a free-standing (001) film of 6 cation layers cut from monoclinic (P21/c) Hf0.5Zr0.5O2 (Hf and Zr in alternate planes, with 1 HF taken up on each face per 27 Å² cell) was studied in r2SCAN+rVV10 (remark: not checked against measurements; sensitive to the arrangement of H), where its mean bond length of F bound to 2 cations (at the face with the lower vacuum level) equals 2.14 Å, its mean Bader charge of F bound to 2 cations (at the face with the lower vacuum level) equals -0.76 e, its mean bond length of O bound to 2 cations (at the face with the lower vacuum level) equals 1.98 Å, its mean Bader charge of O bound to 2 cations (at the face with the lower vacuum level) equals -1.22 e, its mean bond length of O bound to 3 cations (at the face with the lower vacuum level) equals 2.10 Å and its mean Bader charge of O bound to 3 cations (at the face with the lower vacuum level) equals -1.31 e.
Within a collision-limit estimate on ωB97M-V//PBE0-D3(BJ), the gas-phase reaction GeH3(NiPr2) → GeH3 + NiPr2 (remark: not checked against measurements) is found to have a log10 of an upper bound on the high-pressure rate constant in s⁻¹ (200 °C) of -12.4, a log10 of an upper bound on the high-pressure rate constant in s⁻¹ (300 °C) of -7.0 and a log10 of an upper bound on the high-pressure rate constant in s⁻¹ (400 °C) of -3.2.
N-site As in wurtzite indium nitride (#186) (chemical potentials referenced to the elemental phases) was studied in r2SCAN with HSE06 band edges (remark: an unsure finite-size correction; not converged with the cell's size; not checked against measurements), where its formation energy with Fermi level in mid gap equals 1.12 eV and its most stable charge with Fermi level in mid gap equals 1 e.
Within PBE0-D3(BJ)//ωB97X-D3(BJ), the gas-phase electron-impact dissociative ionization SiFCl₃ + e⁻ → F⁺ + SiCl₃ + 2e⁻ (remark: not checked against measurements) is found to have a thermochemical threshold energy at 0 K of 23.76 eV.
Within r2SCAN+rVV10, a freestanding (100)-oriented monoclinic ZrO₂ (P21/c) thin film with a thickness of 6 cation layers (1 O_ads (peroxide)/28 Å² on each face) (remark: not checked against measurements) is found to have a surface stress along the cell's 5.23 Å edge (positive if tensile) of 0.63 N/m, a surface stress perpendicular to the cell's 5.23 Å edge (positive if tensile) of -1.17 N/m and a magnitude of the shear surface stress along the cell's 5.23 Å edge of 0.08 N/m.
An In atom (neighbours O at 2.10, 2.13, 2.13, 2.17 and 2.19 Å; nearest metal Ga at 2.98 Å; 2.29 Å from the defect) at an O vacancy (charge +2; the missing O was bonded to 1 In, 1 Ga and 1 Zn; nearest metals In at 2.3 Å, Zn at 2.5 Å, Ga at 2.7 Å, In at 3.4 Å and In at 3.5 Å) in amorphous oxide with a metal composition of In:Ga:Zn = 1:1:4 was studied in r2SCAN ΔSCF (remark: not checked against measurements; a learned potential made the glass; without the cell's charged background, about 0.2 eV higher per unit of positive charge), where its core-level In 3d binding-energy shift (relative to its element's mean in the defect-free film) equals 0.32 eV.
Within RPBE//r2SCAN+rVV10, the reaction AlH* + F* + H2(g) → AlH2* + HF(g) at a top Al atom (originally bonded to 2 O and 2 F) on amorphous Al2O3 with 7.2 F per nm² (1.11 nm² cell) (remark: not checked against measurements; a state may be metastable; one patch of a glass that a learned potential made; the surface is metastable, as it has a lower form) is found to have a reaction energy of the ligand's uptake of 1.79 eV.
calcium-doped HfO₂, antipolar orthorhombic phase (Pbca), 3.12% of cation sites doped, 1.56% of oxygen sites vacant as compensation (σ = 0, single SQS configuration, Hf₃₁CaO₆₃) was studied in LDA (remark: not checked against measurements), where its energy relative to the polar Pca21 phase equals -16.2 meV per formula unit.
A Br atom (bonded to Ti; one of 4 alike) of gaseous titanium tetrabromide (TiBr4) (isolated molecule) was studied in r2SCAN+rVV10, where its bond length Br-Ti equals 2.32 Å.
A W interstitial in zinc-blende gallium phosphide (#216) was studied in r2SCAN (remark: the spin is unsure; a lower state may be missing), where its unpaired electrons (charge +2) equals 2, its unpaired electrons (charge +1) equals 1, its unpaired electrons (charge 0) equals 0.0, its local moment on the W atom (charge +2, in its PAW sphere) equals 1.27 μB and its local moment on the W atom (charge +1, in its PAW sphere) equals 0.65 μB.
A C-on-Si antisite next to C-site N in 4H-silicon carbide (#186) (4H polytype, charge +1, on the Si site with 4 C at 1.88 to 1.89 Å and the C site with 4 Si at 1.88 to 1.90 Å, atom: Si with 1 N at 1.78 Å and 3 C at 1.87 to 1.89 Å, 1.8 Å from the defect) was studied in PBEsol ΔSCF on r2SCAN geometries (remark: such values missed their lab check; the frozen core may make Si's shifts 10 to 20% too large), where its core-level Si 2p binding-energy shift (relative to the same site in the perfect crystal) equals 0.61 eV and its core-level Si 2p binding-energy shift (relative to the mean over Si's sites in the perfect crystal) equals 0.59 eV.
the helium–palladium neutral-atom pair in isolation (lowest-energy state found, separate α and β spatial orbitals) was studied in scalar-relativistic r2SCAN, where its net number of unpaired spins (1.3 Å apart) equals 0.00, its net number of unpaired spins (1.4 Å apart) equals 0.00, its net number of unpaired spins (1.5 Å apart) equals 0.00, its net number of unpaired spins (1.6 Å apart) equals 0.00, its net number of unpaired spins (1.8 Å apart) equals 0.00 and its net number of unpaired spins (2 Å apart) equals 0.00.